Calculated properties

Ag1 F3 Li1 N3 Nb2 [C2] | DFT-PBE (remark: doubtful: the cell and its end members may not have kept one structure) | E_mix (ref. Li₂Nb₂N₃F₃ and Ag₂Nb₂N₃F₃, both C2) -19.86 meV per atom